DFT results

| compound | system | theory | remark | Ni-O distance in the transition state (breaking bond) [Å] | magnitude of the transition state's imaginary frequency (rigid slab) [cm-1] | net Bader charge on the adsorbate in the transition state [e] | zero-point correction to the forward barrier [eV] |
|---|---|---|---|---|---|---|---|
| reaction Ni(dmap)2* → Ni(dmap)* + dmap* on Ni/Si-terminated NiSi(111) precovered with 10.4 O per nm² | 1.54 nm² cell, dmap: 1-dimethylamino-2-propoxide | rev-vdW-DF2 | the layer has a lower arrangement that the search missed; the barrier may be far too high, as the path may not begin at the reactant's lowest pose; the surface itself rearranges; counts from the reactant's rearranged layer; the top may be too high, as its layer is in a higher form than the reactant's; may include a further rebuilding of the surface; a lower path may have been missed | 2.09 | 78 | -0.79 | -0.04 |